Simulation summary

Q: What does PBEsol on HSE06 geometries give for the La<sub>Hf</sub>-H<sub>i</sub> complex in HfSiO<sub>4</sub> in I4<sub>1</sub>/amd, no. 141 (charge +1, spin 1/2, about C1 symmetry, nucleus: Si with 4 O at 1.60 to 1.65 Å, 1.65 Å from the atom with the most spin) (remark: the defect's images may have set the spin's place; the isotropic part lacks core polarization)?
A: The isotropic hyperfine interaction with the ²⁹Si nucleus is 19.1 MHz and the A<sub>dip</sub>(²⁹Si) (A∥ = A<sub>iso</sub> + 2A_dip) is -0.76 MHz.

Q: What does PBEsol on HSE06 geometries give for the Si<sub>C</sub>-Si<sub>C</sub> complex in 4H-SiC (4H polytype, charge +1, spin 1/2, on the hexagonal site of C and the hexagonal site of C, about Cs symmetry, nucleus: C with 4 Si at 1.81 to 1.91 Å, 3.23 Å from the atom with the most spin)?
A: The carbon-13 contact hyperfine coupling is -0.13 MHz, the b(¹³C) (where A∥ = a + 2b) is 2.36 MHz and the Voronoi spin population of the atom is 0.020 electrons.

Task: estimate the r2SCAN+rVV10 result for the etch step *Al + *OH + HCl(g) → *Al-Cl + H2O(g) (HCl turning OH into H2O) on AlN(0001), with OH on three in four of the top Al atoms and H2O on the rest (1.00 nm² cell) (remark: other bonds change too; the polar slab has an unscreened field; the saddle covers only a later part of the step; the saddle may be that of another motion; the surface is metastable, as it has a lower form).
Answer: zero-point correction to the activation barrier (from the start of the path) 0.01 eV and zero-point energy correction to the TS energy with respect to the isolated reactants 0.13 eV

Q: What does DFT (PBEsol) give for the band of the Hf-O stretch of OH bonded to Hf (one mode per cell) at the reacting site before the step O-H* + MoOCl4 → O-MoOCl3* + HCl on hydroxylated monoclinic HfO<sub>2</sub>(-111) with terminal and bridging OH densities of 2.3 and 2.3 nm⁻² respectively (1.3 nm² cell) (remark: not checked against measurements; other bonds also changed, which the equation doesn't show; less sure, as it couples to atoms that were held; rough, from few k-points)?
A: The in-plane infrared intensity I<sub>x</sub> + I<sub>y</sub> per cell is 26 km/mol.

Task: estimate the HISS result for an As vacancy with extra N near the As-terminated In<sub>0.5</sub>Ga<sub>0.5</sub>As(001)/Al<sub>2</sub>O<sub>3</sub> interface (1.1 Å into the In0.5Ga0.5As from interface 1, the upper As-terminated (001) face of In0.5Ga0.5As against Al2O3) (remark: one site in one model; not checked against measurements).
Answer: E<sub>pass</sub> (vs. N<sub>2</sub> molecules, E<sub>F</sub> at In<sub>0.5</sub>Ga<sub>0.5</sub>As midgap, exothermic if negative) -0.17 eV and passivation ΔE (exothermic negative) for reaction with NH<sub>3</sub> giving off 3/2 H<sub>2</sub>, Fermi level at gap center of In<sub>0.5</sub>Ga<sub>0.5</sub>As 1.06 eV

Task: estimate the HSE06 on r2SCAN geometries result for a Ga atom (bonded to 4 O; 3.58 Å from the defect) at an O vacancy holding two H (charge 0; as two H on metals; the missing O was bonded to 1 Ga and 3 Zn; nearest metals Zn at 1.9 Å, Zn at 2.0 Å, Zn at 2.5 Å, Ga at 3.2 Å and Zn at 3.3 Å) in amorphous phase of In-Ga-Zn-O with 2:1:3 cation stoichiometry (remark: such values missed their lab check; a learned potential made the glass).
Answer: C_Q(⁷¹Ga) 14.7 MHz

Q: What does r2SCAN+rVV10 on r2SCAN geometries give for (0001) cleavage of Si in P6<sub>3</sub>/mmc, no. 194 (hexagonal-diamond structure, cut between atomic planes 2.37 Å apart) (remark: not checked against measurements; may depend on the slab's thickness)?
A: The Griffith work of fracture after relaxation in a 1×1 in-plane cell (both fracture surfaces together) is 3.48 J m-2.

Task: estimate the ωB97M-V//r2SCAN+rVV10 result for the etch step COF2(g) → COF (on 1 Ni and 1 O) + F (on 2 Ni), with the surface's Ni-O parted (COF2 breaking its C-F bond) on clean NiO(100) surface (1.38 nm² cell) (remark: not checked against measurements; no Hubbard U; the adsorbed state is a chemically bound adduct; the path starts from an adduct).
Answer: reactant adsorption energy before reaction (negative means binding) -1.06 eV

Q: What does r2SCAN meta-GGA give for P on C's site with added H near the SiO<sub>2</sub>/4H-SiC(11-20) interface (2.1 Å into the 4H-SiC from interface 1) (remark: one site in one model; not checked against measurements)?
A: The passivation energy (negative if exothermic) relative to molecular H<sub>2</sub>, for E<sub>F</sub> at the 4H-SiC mid-gap is -0.09 eV.

Task: estimate the HSE06//r2SCAN+rVV10 result for N/α-quartz SiO<sub>2</sub>(0001) (single adatom, bare siloxane-terminated surface) (remark: the same calculation in r2SCAN+rVV10 missed its lab check on barriers; the adatom is metastable, as it's lower once it enters or rearranges the surface).
Answer: activation energy for adatom hopping along the easiest direction 0.001 eV

Task: estimate the r2SCAN meta-GGA result for Ta-site P in amorphous Ta<sub>50</sub>Si<sub>20</sub>N<sub>30</sub> (mean over sites) (remark: a learned potential made the glass).
Answer: electrons lost by P according to Bader charge analysis -0.11 e, atoms-in-molecules (AIM) volume of P 15.8 Å3, P magnetic moment 0 μ_B and nearest-neighbour distance from P 1.90 Å

Q: What does r2SCAN ΔSCF on r2SCAN+rVV10 geometries give for a surface Ga atom (bonded to 5 O, and to N of the adsorbate; 1.6 Å below the adsorbate-free surface's top heavy atom) beside the adsorbed product of the step O-H* + ZrCp(NMe2)3 → O-Zr(C5H5)(NMe2)2* + HNMe2 on hydroxylated β-Ga2O3(010), with 5.8 terminal OH and 5.8 bridging OH per nm² (coverage 0.73 per nm²) (remark: its lab check passed, but had no case like this; its calibration, in a metal, may not carry over; the product may have lower forms)?
A: The Ga 2p3/2 core-level binding energy (CLBE, from the surface's pre-adsorption vacuum level, aligned to one measured peak) is 1122.22 eV.

Q: What does rev-vdW-DF2 give for an ordered monolayer of the phosphonic acid C10H6F17O3P (R-PO(OH)2 → RPO3H* + H*, R = 1H,1H,2H,2H-perfluorodecyl, H* on a surface anion) on uncoated wurtzite-phase ZnO (10-10) (2.39 molecules per nm², 2 per cell) (remark: this kind of calculation missed its lab check; such tilts were far too large)?
A: The tail tilt ⟨θ⟩ from the surface normal is 53.5 deg.

Task: estimate the r2SCAN meta-GGA result for Hf<sub>0.5</sub>Zr<sub>0.5</sub>O<sub>2</sub>:Li (Pca2₁, 6.25% cation-site substitution, 4.69% of O sites vacant for charge balance) (stress-free, one quasi-random Hf15Zr15Li2O61 cell, uniform polarization reversal with oxygen crossing the cation planes, through Pbcm) (remark: not checked against measurements; the polar phase is strongly distorted).
Answer: ferroelectric switching energy barrier 174.1 meV per formula unit, E<sub>reversed</sub> − E<sub>initial</sub> (dopants fixed in place) 26.3 meV per formula unit and spontaneous polarization P<sub>s</sub> (half the switched charge along c) 71.3 μC cm⁻²

Q: What does rev-vdW-DF2 give for an ordered monolayer of the alkyne C12H5F17 (R-C≡CH → RCC* + ½ H2, R = 1H,1H,2H,2H-perfluorodecyl) on pristine (111) facet of Ir (3.14 molecules per nm², 2 per cell) (remark: this kind of calculation missed its lab check; such tilts were far too large)?
A: The tail tilt ⟨θ⟩ from the surface normal is 39 deg.

Q: What does transition-state theory on PBEsol with r2SCAN+rVV10's prefactor give for Al/Al(111), single adatom at an A-type step with alternating Al and Cu edge atoms (remark: the same calculation in r2SCAN+rVV10 missed its lab check on barriers; the added element's arrangement is assumed; the prefactor is assumed, and may be tenfold off; only a scale, as the barrier is under 3 kT)?
A: The hopping rate per path for step descent at 25 °C is 3.4e+12 s⁻¹, the hopping rate per path for step descent at 100 °C is 3.4e+12 s⁻¹, the hopping rate per path for step descent at 250 °C is 3.4e+12 s⁻¹ and the hopping rate per path for step descent at 400 °C is 3.4e+12 s⁻¹.

Q: What does ωB97X-D3(BJ) give for the first-order saddle point on the gas-phase protolysis pathway from MoF<sub>6</sub> + HBr to MoBrF<sub>5</sub> + HF (singlet path)?
A: The r(Mo–F) for the bond being broken is 2.04 Å, the bond order (Mayer) of the Mo–F bond undergoing cleavage is 0.58, the r(H–Br) for the bond being broken is 1.58 Å, the bond order (Mayer) of the H–Br bond undergoing cleavage is 0.62, the Mo-Br distance (forming bond) is 2.82 Å and the Mo–Br Mayer bond order (forming bond) is 0.69.

Q: What does r2SCAN meta-GGA give for Cl trapped at a vacancy in Nb in Im-3m (vacancies in equilibrium, under 1 bar of Cl2, if no compound forms) (remark: not checked against measurements)?
A: The log10 of the chlorine solubility (atoms per host atom) at 100 °C is -16.0, the log10 of the chlorine solubility (atoms per host atom) at 400 °C is -10.4 and the log10 of the chlorine solubility (atoms per host atom) at 800 °C is -7.7.

Q: What does r2SCAN+rVV10 give for a regular Si-O bond near the interface of nitrided SiO2 on Si0.75Ge0.25(110) strained to Si (0.0 Å into the amorphous SiO2 from interface 1, total charge 0, reaction: among the atoms of Si-O + H2, a step that breaks H-H and forms Si-H and O-H) (remark: one path at one site in one model; a more direct path may be much lower; not checked against measurements)?
A: The barrier for the forward reaction is 1.78 eV and the E<sub>a</sub>,rev is 0.55 eV.

Q: What does r2SCAN meta-GGA give for an α-In2Se3-type monolayer of In2S3 (in a form with sixfold metals and the middle anion off-centre, on its own relaxed lattice) (remark: not checked against measurements)?
A: The total energy referenced to the polar state is -7.16 meV per 5-atom cell.

Task: estimate the r2SCAN meta-GGA result for a Te<sub>As</sub> center in GaAs (charge +1, atom: As with 4 Ga at 2.43 to 2.46 Å, 4.1 Å from the defect).
Answer: QTAIM atomic charge of As in the ground state -0.66 e and defect-induced change in the Bader charge on arsenic 0.01 e

Q: What does LAK on r2SCAN geometries give for an O atom (bonded to 1 In and 3 Zn; 3.64 Å from the defect) at interstitial H (charge +1; as a hydroxyl; nearest metals Ga at 2.4 Å, Zn at 2.6 Å, In at 2.7 Å, Ga at 3.2 Å and Zn at 3.3 Å) in low-density non-crystalline InGaZnO<sub>4</sub> (mass density 4.75 g/cm³) (remark: such values missed their lab check; a learned potential made the glass; includes a lasting rearrangement of the glass)?
A: The ¹⁷O quadrupole coupling constant (C_Q) is -2.73 MHz.

Q: What does r2SCAN meta-GGA give for a S<sub>O</sub> center in alpha-quartz GeO<sub>2</sub> in P3<sub>1</sub>21, no. 152 (net spin 0 μB at charge +2 and 1 μB at charge +1, in a metastable form at charge +2) (remark: the same atoms are lower as another defect; from an extrapolated curve; such values missed their lab check)?
A: The E(q = +2, R<sub>eq</sub> of q = +1) − E(q = +2, R<sub>eq</sub> of q = +2) is 1.66 eV.

Task: estimate the ωB97M-V/C-PCM//B3LYP-D4 result for the aqueous cleavage of the Si-O bond of Si(OH)3-OSO2OH (a cluster model of SiO2 in sulfuric acid) by HO2⁻ (keeping its O-O bond) (3 further explicit waters, etchant at 1 mol/L, associative path) (remark: this method missed its lab check).
Answer: relative Gibbs energy of the post-reaction complex (25 °C, separated reactants as zero) -127.1 kJ mol⁻¹